a single Pb adatom on Ir(100) | r²SCAN+rVV10 | distance to the nearest Ir atom (at its lowest site): 2.86 Å | height above the clean surface's outermost atom (at its lowest site): 2.13 Å | Bader charge (at its lowest site): 0.60 e | magnitude of its Hirshfeld spin moment (at its lowest site): 0.00 μB